{"compound": "orthorhombic BaSrCdF6", "space_group": "Imm2", "method": "PBEsol", "Voigt–Reuss–Hill shear modulus [GPa]": 14.53, "polycrystalline Young's modulus (Hill) [GPa]": 41.01, "Voigt-Reuss-Hill Poisson ratio ν_VRH": 0.411, "longitudinal acoustic velocity (polycrystalline average) [km/s]": 4.298, "speed of sound (shear waves, polycrystal) [km/s]": 1.668}
{"compound": "ScLaZnIn", "space_group": "F-43m", "method": "MACE-MPA-0 (machine-learned potential)", "Voigt–Reuss–Hill shear modulus [GPa]": 20.63, "polycrystalline Young's modulus (Hill) [GPa]": 55.00, "elastic stiffness constant C11 [GPa]": 70.94, "elastic stiffness constant C12 [GPa]": 46.79, "elastic stiffness constant C44 [GPa]": 29.53, "Voigt-Reuss-Hill Poisson ratio ν_VRH": 0.333}
{"compound": "triclinic Ag2Au2Br3Cl5", "space_group": "P1", "method": "SevenNet-0+D3(BJ) (machine-learned potential)", "Voigt–Reuss–Hill shear modulus [GPa]": 3.51, "polycrystalline Young's modulus (Hill) [GPa]": 9.63, "frequency of the highest optical mode at Γ in the computed cell [cm^-1]": 299.1, "mixing energy relative to AgAuCl4 and AgAuBr4 in the C2/c structure [meV atom⁻¹]": 0.282, "Voigt-Reuss-Hill Poisson ratio ν_VRH": 0.371}
{"compound": "rhombohedral Ti2NAs", "space_group": "R3m", "method": "MACE-MPA-0 (machine-learned potential)", "Voigt–Reuss–Hill shear modulus [GPa]": 92.88, "polycrystalline Young's modulus (Hill) [GPa]": 241.5, "elastic stiffness constant C11 [GPa]": 305.5, "elastic stiffness constant C12 [GPa]": 147.3, "elastic stiffness constant C13 [GPa]": 158.2, "elastic stiffness constant C33 [GPa]": 276.0}
{"compound": "monoclinic BeZnS2", "space_group": "Cm", "method": "PET-MAD-S 1.6+D3(BJ) (machine-learned potential)", "Voigt–Reuss–Hill shear modulus [GPa]": 49.02, "polycrystalline Young's modulus (Hill) [GPa]": 123.5, "frequency of the highest optical mode at Γ in the computed cell [cm^-1]": 584.0, "Voigt-Reuss-Hill Poisson ratio ν_VRH": 0.260, "longitudinal acoustic velocity (polycrystalline average) [km/s]": 6.599, "speed of sound (shear waves, polycrystal) [km/s]": 3.760}
{"compound": "tetragonal Na2LiPO4", "space_group": "I-42m", "method": "MACE-MPA-0 (machine-learned potential)", "Voigt–Reuss–Hill shear modulus [GPa]": 24.26, "polycrystalline Young's modulus (Hill) [GPa]": 63.96, "elastic stiffness constant C11 [GPa]": 78.04, "elastic stiffness constant C12 [GPa]": 36.79, "elastic stiffness constant C13 [GPa]": 48.23, "elastic stiffness constant C33 [GPa]": 124.0}
{"compound": "orthorhombic Ta5Pt", "space_group": "Cmmm", "method": "EAM (force field)", "Voigt–Reuss–Hill shear modulus [GPa]": 61.05, "polycrystalline Young's modulus (Hill) [GPa]": 165.2, "Voigt-Reuss-Hill Poisson ratio ν_VRH": 0.353, "longitudinal acoustic velocity (polycrystalline average) [km/s]": 3.974, "speed of sound (shear waves, polycrystal) [km/s]": 1.894, "Debye temperature (elastic) [K]": 242.5}
{"compound": "trigonal Mg4Zn4S7Se", "space_group": "P3m1", "method": "PET-OMat-S+D3(BJ) (machine-learned potential)", "Voigt–Reuss–Hill shear modulus [GPa]": 21.40, "polycrystalline Young's modulus (Hill) [GPa]": 57.80, "elastic stiffness constant C11 [GPa]": 96.85, "elastic stiffness constant C12 [GPa]": 50.83, "elastic stiffness constant C13 [GPa]": 43.11, "elastic stiffness constant C33 [GPa]": 113.2}